Calculated properties

| formula | symmetry | system | functional | remark | result |
|---|---|---|---|---|---|
| Cu2O(100) with 5.6 bridging OH per nm² (a model of copper's native oxide) | - | bis(ethylcyclopentadienyl)ruthenium adsorbed on a full inhibitor layer of aniline (bound by aniline + OH* → C6H6N* + H2O; 4.2 per nm²), less one molecule per cell,, 1.43 nm² cell | transition-state theory on rev-vdW-DF2//r2SCAN+rVV10 | not checked against measurements; with estimated vibrations | Arrhenius activation energy for molecular desorption (250 °C) 0.58 eV; log10(k_des/s⁻¹) for molecular desorption at 150 °C 11.4; log10(k_des/s⁻¹) for molecular desorption at 250 °C 12.7 |
| free pair of neutral oxygen and lutetium atoms | - | for the lowest-energy unrestricted determinant found | scalar-relativistic r2SCAN | - | expectation value of S² at a separation of 0.5 Å 3.75; expectation value of S² at a separation of 0.6 Å 3.75; expectation value of S² at a separation of 0.7 Å 0.77; expectation value of S² at a separation of 0.8 Å 0.76; expectation value of S² at a separation of 0.9 Å 0.75; expectation value of S² at a separation of 1 Å 0.75 |
| BN | F-43m | interstitial Al | r2SCAN with HSE06 band edges | a lower state may be missing; the guest may have taken a host atom's site; an unsure finite-size correction; the host's gap may be too narrow | (3+/+) charge transition level above the VBM 2.08 eV; (3+/+) charge transition level below the CBM 3.71 eV |
| the reaction CHCHCHCCCHO* → CHCCCHO* + C2H2* on Mo(110) | - | - | harmonic transition-state theory on r2SCAN+rVV10//rev-vdW-DF2 | the same calculation in rev-vdW-DF2 missed its lab check on barriers | log10(k_1/s⁻¹), forward step, T = 200 °C 9.8; log10(k_1/s⁻¹), forward step, T = 300 °C 10.4; log10(k_1/s⁻¹), forward step, T = 400 °C 10.8; log10 of the reverse reaction rate per site in s⁻¹ at unit coverages and 300 °C -0.2 |
| free pair of neutral nitrogen and gallium atoms | - | energetically lowest electronic state obtained | scalar-relativistic r2SCAN | - | E_HOMO at R = 0.4 Å -8.51 eV; E_HOMO at R = 0.45 Å -8.38 eV; E_HOMO at R = 0.5 Å -8.42 eV; E_HOMO at R = 0.6 Å -8.22 eV; E_HOMO at R = 0.7 Å -7.81 eV; E_HOMO at R = 0.8 Å -7.69 eV |
| W in place of one Ir atom 0.8 Å below the Si-terminated IrSi(011) surface | - | axes b < a < c | rev-vdW-DF2 | - | W height above the topmost atoms of the clean surface -0.85 Å; W displacement from the ideal lattice site 0.24 Å; W–Si nearest-neighbour distance 2.49 Å; W–Ir nearest-neighbour distance 2.63 Å; W Bader charge 0.60 e; largest shift in a host atom's position 0.40 Å |
| wurtzite Al0.75Sc0.25N in which Zn replaces 2.08% of the cations and O replaces 2.08% of the anions | - | fully relaxed, one Al35Sc12ZnN47O SQS, uniform switching through the layered hexagonal (P6_3/mmc) structure | HSE06 on r2SCAN+rVV10 geometries | - | calculated band gap (at the transition state) 3.1 eV |
| a free-standing (111) film of 5 cation layers cut from polar orthorhombic (Pca21) ZrO2 | - | polar axis c, with 1 HCl taken up on each face per 46 Å² cell | one-shot HSE06 on r2SCAN+rVV10 orbitals and geometries | not checked against measurements; it may have no barrier to the lower form; sensitive to the arrangement of H; only metastable; the k-mesh can miss a band edge | E_ea relative to the bulk conduction-band edge (positively polarised face) 1.58 eV; electron affinity of the P− face measured from the bulk E_C 4.09 eV |
| the gas-phase dissociative ionization e⁻ + Rh(Me-amd)(CO)2 → Rh(Me-amd)(CO) + CO⁺ + 2 e⁻ | - | Me-amd: N,N'-dimethylacetamidinato | PBE0-D3(BJ)//ωB97X-D3(BJ) | not checked against measurements | thermochemical threshold at 0 K 16.27 eV |
| 3C-SiC | F-43m | Cl-for-C substitution (Cl_C), 3C polytype, charge +2, spin 1/2, about Td symmetry, nucleus: C with 4 Si at 1.88 to 1.89 Å, 5.25 Å from the atom with the most spin, mean of 4 alike | r2SCAN on HSE06 geometries | the cell is far too small for this state | local spin population from Voronoi analysis 0.002 electrons |
| reaction 1/2 [RhCl(CO)2]2(g) + 4 SiH2Cl2(g) → RhSi(s) + 3 SiHCl3(g) + 2 CO(g) + 5/2 H2(g) | - | - | RPBE//rev-vdW-DF2 | this method missed its lab check, putting depositions too far uphill | reaction energy (electronic) -0.65 eV; reaction Gibbs energy at 200 °C with all gaseous species at partial pressures of 1 bar -2.43 eV; reaction Gibbs energy at 300 °C with all gaseous species at partial pressures of 1 bar -2.76 eV; reaction Gibbs energy at 400 °C with all gaseous species at partial pressures of 1 bar -3.09 eV |
| gaseous MoF5(OH) | - | name: pentafluoro(hydroxo)molybdenum | ωB97X-D3(BJ) | - | largest ∠F–Mo–O 170 degrees |
| H3O⁺-mediated hydrolysis of the Si–C bond of the SiC or SiCO model cluster Si(OH)3-CH2SiH3 in water | - | dissociative route in 1 M etchant with 3 extra explicit solvent waters | DLPNO-CCSD(T)/CBS//B3LYP-D4 plus ωB97M-V/SMD solvation | this method missed its lab check; no saddle was found, so a constrained structure stands in for it; probably too high, as the hydronium must stay beside the bond | free energy of the fourth transition state (forming the Si–O bond) with respect to the isolated reactants at 25 °C 133.0 kJ/mol |
| reaction Ni(tmeda)Cl2* + H* → Ni(tmeda)Cl* + HCl* on Ni-terminated δ-Ni2Si(100) (axes b < a < c) | - | tmeda: tetramethylethylenediamine | harmonic transition-state theory on r2SCAN+rVV10//rev-vdW-DF2 | the same calculation in rev-vdW-DF2 missed its lab check on barriers; only an estimate, as no saddle converged | log10(k_f/s⁻¹) at 200 °C, per site at unit coverages 5.9; log10(k_f/s⁻¹) at 300 °C, per site at unit coverages 7.5; log10(k_f/s⁻¹) at 400 °C, per site at unit coverages 8.6; log10 of the reverse reaction rate per site in s⁻¹ at unit coverages and 300 °C 3.4 |
| gas-phase ion-pair formation e⁻ + AsH(NHMe)2 → AsH(NHMe)⁻ + NHMe⁺ (rearranged) + e⁻ | - | - | B2GP-PLYP-D3(BJ)//ωB97X-D3(BJ) | not checked against measurements | thermochemical threshold at 0 K 7.74 eV |
| Ru | P6_3/mmc | substitutional Os (Os_Ru) | RPBE + defect scattering theory | spin-orbit coupling would change it | isotropic average of the dilute-limit defect resistivity per at.% 0.117 μΩ cm per at.% |